r2SCAN predicts that a Ga atom (bonded to 4 O; 3.91 Å from the defect) at an O vacancy (charge 0; the missing O was bonded to 2 In and 1 Ga; nearest metals In at 1.0 Å, In at 2.2 Å, Ga at 2.9 Å, Ga at 3.4 Å and Zn at 3.7 Å) in amorphous InGaZnO4 (cooled at 270 K/ps) (remark: not checked against measurements; a learned potential made the glass; the structure isn't a minimum in HSE06; with the core hole its sign may differ) has an initial-state Ga 1s core-level binding energy shift relative to the Ga average in the defect-free film of 0.35 eV and a ΔE_B(Ga 1s, initial state) with respect to the same site in the defect-free cell of 0.10 eV.

HSE06 ΔSCF on r2SCAN+rVV10 geometries predicts that a C atom (bonded to 3 H and C) of intact adsorbed BuSH on dried amorphous SiO2 surface with strained, exposed Si and a free OH density of 1.4 nm⁻² (areal coverage of 0.69 per square nanometer) (remark: not checked against measurements; one small patch, and a learned potential made the glass; the surface is metastable, as it has a lower form) has a core-level C 1s binding-energy shift (relative to C bonded to 3 H and C in gaseous BuSH) of -0.36 eV.

PBEsol (partly with r2SCAN force constants) + T-matrix and Boltzmann transport gives the point defect H_i in c-BAs (N_defect = 1e20 cm^-3, charge state -1, free-carrier scattering omitted) (remark: the same calculation in r2SCAN missed its lab check on dopants that give free carriers; from a small supercell, whose images affect the defect strongly) a reduction in lattice thermal conductivity at room temperature of 85 % and a defect-induced thermal resistivity at room temperature of 4.4 m K/kW.

r2SCAN+rVV10 predicts that one CO molecule in OSG (SiCOH) with one methyl group per Si atom (modeled as Si22C22O33H66) (at the bottleneck of one simulation cell, centered 1.36 Å from the nearest atom of the unperturbed glass, shortest guest–host contact C···H 2.55 Å) (remark: the glass is a bond-switching model; a lower path may be missing; the top is approximate, as no saddle converged) has a site-to-site jump distance across the barrier of 4.7 Å, a largest net atomic displacement in the glass network on barrier crossing of 2.4 Å, an E_TS − E(shallower site) for that single hop at coarser settings of 0.06 eV and a single-hop migration barrier from the deeper site (coarser settings) of 0.38 eV.

LAK + Landauer transport predicts that Ti solute at the bcc Mo Σ7 (321)[-111] STGB (Mo-site substitution, solute areal density 5.38 nm⁻²) (remark: the same calculation in r2SCAN missed its lab check on pure metals' clean boundaries; the solute hardly binds there; the solute's site lies off the boundary plane; the solute changed the boundary's structure; may not be converged) has an increase in resistance-area product over the clean boundary of 0.154 fΩ m², an AR of 0.956 fΩ m², an average reflection probability R of 52.3 % and a Landauer conductance per unit area of 0.5473 ×10¹⁵ S/m².

rev-vdW-DF2 on r2SCAN+rVV10 geometries predicts that single W atom on freestanding pristine monolayer GaSe (remark: not checked against measurements; the top is a crossing of two electronic states; a trap on the path costs more to leave) has a through-sheet diffusion barrier from where the atom lands of 0.15 eV.

HSE06 predicts that the point defect Cu_Hf in ordered Hf0.5Zr0.5O2 [Pc] (total magnetization (μB): 3 for q = +2, 4 for q = +1, metastable minimum for q = +2) (remark: the same atoms are lower as another defect; may be a broken-symmetry spin state; one charge is never the lowest (negative U); the spin is unsure; the host also self-traps holes; such barriers missed their lab check, and real ones can be far lower) has a classical hole-capture energy barrier from the crossing of the configuration-coordinate curves, initial charge +1 of 0.12 eV.

PBEsol predicts that a periodically repeated stack of (001)-oriented TiO2 and SiO2 layers on a common anatase lattice (3 and 1 cation planes in turn, stress-free, space group C2, the ideal anatase cell's axes a ≤ b, single domain at 0 K and fixed strain) (remark: the same calculation in r2SCAN+rVV10 missed its lab check) has a dielectric constant κ normal to the layers, averaged over the field range ±1 MV/cm of 15.0, a polarization change ΔP_⊥ under 1 MV/cm applied normal to the layers of 1.24 μC cm⁻² and a dielectric energy density under a field of 1 MV/cm applied normal to the layers of 0.61 J/cm³.

PBEsol on rescaled r2SCAN geometries predicts that the point defect S_i in Pd [Fm-3m] (in equilibrium with H2S and H2 at 1 bar each, compound phases excluded) (remark: not checked against measurements; run without spin, though r2SCAN would give the crystal moments) has a log10 of the equilibrium concentration of dissolved S in atoms per host atom at 100 °C of -8.1, a log10 of the equilibrium concentration of dissolved S in atoms per host atom at 400 °C of -5.8 and a log10 of the equilibrium concentration of dissolved S in atoms per host atom at 800 °C of -4.6.

PBEsol ΔSCF on r2SCAN geometries gives the Cl_Se-P_Se complex in 2H-WSe2 (2H polytype, at the measured lattice, charge 0, atom: P with 3 W at 2.43 Å, part of the defect) (remark: such values missed their lab check, which had only other elements) a P 2p binding energy minus that of phosphorus substituting for selenium in charge state -1 of 0.46 eV.

PBE0-D3(BJ)/SMD//B3LYP-D4 gives the aqueous oxidation of the Ge-H bond of GeF3-H by HO2⁻ (3 further explicit waters, etchant at 1 mol/L, multistep oxidation) (remark: this method missed its lab check) a fourth transition-state free energy with respect to infinitely separated reactants (2 hydrogen transfers, 25 °C) of -10.1 kJ/mol, a Gibbs free energy change from the separated reactants to the fourth intermediate (an adduct) at 25 °C of -14.1 kJ/mol, a Gibbs energy of the fifth transition state relative to the separated reactants (H-O forms, Ge-H breaks and O-O breaks, 25 °C) of 29.1 kJ/mol and a ΔG_PC relative to isolated reactants (T = 25 °C) of -450.6 kJ/mol.

detailed balance with unit sticking on optB88-vdW//rev-vdW-DF2 predicts that Si2H6 adsorbed on Si-terminated C49-TiSi2(021) (axes a < c < b) (remark: the same calculation in rev-vdW-DF2 missed its lab check on binding energies) has a log₁₀ of the desorption rate coefficient in s⁻¹ at 200 °C of 12.2, a log₁₀ of the desorption rate coefficient in s⁻¹ at 300 °C of 12.8 and a log₁₀ of the desorption rate coefficient in s⁻¹ at 400 °C of 13.2.

r2SCAN ΔSCF predicts that a Zn atom (with a share of the trapped electrons; neighbours O at 2.00, 2.07 and 2.21 Å; nearest metal Zn at 2.58 Å; 1.59 Å from the defect) at an O vacancy (charge 0; the missing O was bonded to 1 Ga and 3 Zn; nearest metals Zn at 1.4 Å, Zn at 1.6 Å, Zn at 2.0 Å, Ga at 2.5 Å and Zn at 2.9 Å) in amorphous oxide with a metal composition of In:Ga:Zn = 1:3:6 (remark: not checked against measurements; a learned potential made the glass) has a Zn 2p XPS binding energy shift vs. the mean over Zn atoms in the defect-free film of 0.08 eV.

r2SCAN+rVV10 with PBEsol's Born charges and ε∞ predicts that Zn-doped rutile TiO2 with 2 Zn replacing Ti and 2 O vacancies per 8 formula units (energetically most favorable arrangement found, no external stress, P1 space group, axes of the rutile parent cell with a ≤ b, single-domain fixed-cell response at 0 K) (remark: this method missed its lab check; the rutile cell is probably only metastable; the cell is polar, so this may be a frozen ferroelectric's response; undoped rutile TiO2 comes out much too soft) has a static relative permittivity ε_r (lowest principal value) of 23.9, an intermediate principal static dielectric constant of 35.6 and a max. principal static k-value of 38.4.

ωB97X-D3(BJ) predicts that the ligand redistribution MoF6(g) + Si2H6(g) → MoHF5(g) + SiH3SiH2F(g) has an entropy of activation at 298 K and 1 bar (singlet pathway, from separated reactants) of -150.9 J/(mol K) and a zero-point vibrational energy contribution to the enthalpy of activation from separated reactants along the singlet path of 8.5 kJ/mol.

r2SCAN predicts that the N_O defect in a-In-Ga-Zn-O with a cation ratio of In:Ga:Zn = 1:3:2 (original O-site coordination: 1 Ga + 3 Zn at 1.82, 1.99, 2.00 and 2.02 Å, respectively) (remark: a learned potential made the glass; not checked against measurements, and a related check on crystals missed; a single hole may be bound too weakly; one site in one model) has a correlation energy U of 0.24 eV.

r2SCAN+rVV10 gives wurtzite Al0.67Sc0.33N co-doped with Ca (4.17% of cation sites) and Si (4.17% of cation sites) (zero pressure, one Al28Sc16Si2Ca2N48 SQS) a density (ρ) of 3.372 g/cm³, an effective polar phonon frequency perpendicular to c of 595 cm-1 and an effective polar phonon frequency parallel to c of 493 cm-1.

ωB97X-D3(BJ) gives gaseous W(OSi(OH)(OSiH3)2)F5 a permanent electric dipole moment (μ) of 2.93 D.

transition-state theory on optB88-vdW//r2SCAN+rVV10 predicts that the reaction Mo(NtBu)2(NMe2)2 → Mo(NtBu)(NMe2)2* + NtBu* (Mo(NtBu)2(NMe2)2 = bis(tert-butylimido)bis(dimethylamido)molybdenum) at a full inhibitor layer of acetylacetone (enol) (bound by Hacac → C5H7O2* + ½ H2; 2.7 per nm²), less one molecule per cell, on pristine W(110) (1.48 nm² supercell, gas pressure 10 Pa) (remark: not checked against measurements; the inhibitors move aside, over an unknown barrier; the product can fall back, so it assumes a further step that takes 1 s; with estimated vibrations) has a log10 of the net rate per site in s⁻¹ at 150 °C, for this reaction in the absence of competing ones of -22.8, a log10 of the net rate per site in s⁻¹ at 250 °C, for this reaction in the absence of competing ones of -22.2 and a log10 of the net rate per site in s⁻¹ at 350 °C, for this reaction in the absence of competing ones of -21.8.

optB88-vdW//r2SCAN+rVV10 gives a full inhibitor layer of hexanethiol (bound by HexSH → C6H13S* + ½ H2) on pristine Ru(0001) (A = 1.57 nm², θ = 5.7 molecules nm⁻²) (remark: r2SCAN+rVV10 missed its lab check on layers' densities and losses) a mean ΔE_r per molecule of -2.50 eV and a reaction energy of putting back the most weakly held molecule of -2.46 eV.

r2SCAN+rVV10 predicts that Pca2₁ HfO2 with 6.25% Al on cation sites, compensated by vacancies on 1.56% of O sites (Hf30Al2O63 SQS (one configuration), (111) film strained biaxially by +1%, collective polarization reversal, anions crossing the cation planes, Pbcm-mediated) has a transition-state volume per cation of 32.61 Å³ and a computed VBM–CBM gap (at the transition state) of 4.03 eV.

r2SCAN+rVV10 predicts that the reaction O-H* + acetone → O-(acetone·H)* on amorphous Al2O3 with 7.2 OH per 100 Å² of surface (slab cell with a surface area of 1.11 nm²) (remark: includes a surface proton's move; one patch of a glass that a learned potential made; the slab has a lower form) has a bond distance of the new H-O bond in the final state of 1.02 Å and a bond distance of the new C-O bond in the final state of 1.57 Å.

r2SCAN+rVV10//rev-vdW-DF2 gives the reaction Al(iPr-amd)Cl* → AlCl* + iPr-amd* on Al-terminated θ-CuAl2(001) (iPr-amd: N,N'-diisopropylacetamidinate) (remark: this method puts whole depositions too far uphill) a reaction energy with each species adsorbed separately of 0.33 eV.

ωB97X-D3(BJ) gives gaseous ReO2F3⁺ (doublet, cation of: trifluorodioxorhenium) a shortest Re–O bond length (central atom to ligand) of 1.636 Å, a largest Re–O separation between centre and ligand of 1.850 Å, a shortest Re–F bond length (central atom to ligand) of 1.793 Å, a largest Re–F separation between centre and ligand of 1.800 Å, a smallest ∠(F–Re–F) of 92 degrees and a widest angle at rhenium between two Re–F bonds of 155 degrees.

HSE06+rVV10 on r2SCAN+rVV10 geometries predicts that one Pb atom on free-standing graphene with a four-atom hole (one C and its three neighbours) (remark: not checked against measurements) has a through-sheet diffusion barrier from where the atom lands of 2.31 eV.

HSE06 predicts that the point defect C_O in MgO [Fm-3m] (q = +4, C displaced from the lattice site on relaxation, similar to a vacancy–interstitial complex) has an interatomic distance between C and the 5th through 7th closest of the magnesium atoms adjacent to it or to its unrelaxed position of 3.60 Å and a stretching constant k(C–Mg) for the 5th–7th nearest Mg among atoms neighboring C or its starting site of 0.6 eV/Å².

DD-PBE0 on HSE06 geometries gives a vacancy of N next to interstitial H in Si2N2O [Cmc21] (charge -1, spin 1/2, about C1 symmetry, nucleus: Si with 1 O at 1.68 Å, 2 N at 1.78 to 1.80 Å and 1 Si at 2.52 Å, 2.69 Å from the atom with the most spin) (remark: this charge is never the stable one) a N↑ − N↓ in the atom's Voronoi cell of 0.181 electrons.

r2SCAN with HSE06 band edges predicts that the point defect C_i in B-Ta2O5 [C2/c] (remark: a lower state may be missing; a further charge may be stable) has a maximum stable charge state, q_max of 4 e and a lowest stable net charge of -2 e.

ωB97M-V/SMD//B3LYP-D4 gives Ti-O cleavage by aqueous HO2⁻ (O-O bond preserved) in a Ti(OH)3-OTi(OH)3 cluster representing TiO2 (3 additional explicit water molecules, 1 M etchant, pathway in which the metal first binds the incoming group) (remark: this method missed its lab check; the change with temperature is unreliable; the metal has fewer neighbors than in many solids, so may react far more easily than its film; the metal may hold too few waters; ωB97M-V's barriers on metals are below measured ones; forms with a further bridge, which can be much lower, were left out) a Δ‡G at 80 °C (greatest increase from the reactants or any preceding local minimum) of 46.7 kJ/mol and a log10 of the pseudo-first-order Eyring rate constant per bond in s⁻¹ at 80 °C and 1 mol/L etchant of 6.0.

r2SCAN on r2SCAN+rVV10 geometries predicts that an F atom (bonded to Ir of the surface; one of 2 alike) of reacted F2 (split into 2 × F (on Ir)) on p(2×2)-O/Ir(111) (0.25 ML, fcc hollow) (areal coverage of 0.98 per square nanometer) (remark: other products may be lower) has a ground-state QTAIM charge of F of -0.56 e, a Bader charge on core-ionised F, counting the hole's positive charge of 0.02 e and a Bader electron gain ΔN of the adsorbate in response to core ionization (overestimates the transferred charge) of 0.43.

HSE06 predicts that an interstitial O2 molecule in amorphous In-Ga-Zn oxide (In:Ga:Zn = 2:1:2) (at a site beside a void where it rests at charge 0 as a triplet O2 molecule, with O bonded to no metal, and O bonded to no metal) (remark: a learned potential made the glass; not checked against measurements, and a related check on crystals missed; one site in one model) has a correlation energy U of 0.44 eV.

r2SCAN predicts that an O atom (bonded to 1 In, 1 Ga and 1 Zn; 3.02 Å from the defect) at an O vacancy holding one H (charge +1; as H on metal; the missing O was bonded to 2 Ga and 1 Zn; nearest metals Zn at 1.9 Å, Ga at 1.9 Å, Ga at 1.9 Å, Ga at 3.2 Å and Ga at 3.4 Å) in amorphous oxide with a metal composition of In:Ga:Zn = 1:1:4 (remark: not checked against measurements; a learned potential made the glass; without the cell's charged background, about 0.2 eV higher per unit of positive charge; with the core hole its sign may differ) has an initial-state O 1s core-level binding energy shift relative to the O average in the defect-free film of -0.17 eV and a ΔE_B(O 1s, initial state) with respect to the same site in the defect-free cell of 0.26 eV.